Computed values

Calculations on p-type carriers in orthorhombic Y3AsO7 (Cmcm, #63) with HSE06 + SOC yield a max. power factor/τ (T = 300 K) of 6.0 ×10¹⁰ W/(m K² s), a max. power factor/τ (T = 600 K) of 14 ×10¹⁰ W/(m K² s) and a max. power factor/τ (T = 900 K) of 20 ×10¹⁰ W/(m K² s).
With r²SCAN + SOC, we obtain for holes in Ba3CaGe2O8 (P-3m1) (remark: The holes are so heavy that they may hop rather than move in bands, which the calculation assumes) a S (600 K, doping 1e+18 cm⁻³) of 862 μV K⁻¹, a S (600 K, doping 1e+19 cm⁻³) of 664 μV K⁻¹, a S (600 K, doping 1e+20 cm⁻³) of 466 μV K⁻¹ and a S (600 K, doping 1e+21 cm⁻³) of 271 μV K⁻¹.
With DFT-r2SCAN, we obtain for monoclinic BaCuMgF7 (P21/c, #14) (T = 300 K) an a-axis lattice thermal conductivity of 2.1 W/(m K), a lattice thermal conductivity κl in the b direction of 2.3 W/(m K) and a lattice thermal conductivity along the c axis of 2.5 W/(m K).
Calculations on p-type carriers in tetragonal RbCa2Nb3O10 (P4/mmm, #123) with r²SCAN + SOC yield a S (300 K, doping 1e+18 cm⁻³) of 746 μV K⁻¹, a S (300 K, doping 1e+19 cm⁻³) of 547 μV K⁻¹, a S (300 K, doping 1e+20 cm⁻³) of 349 μV K⁻¹ and a S (300 K, doping 1e+21 cm⁻³) of 151 μV K⁻¹.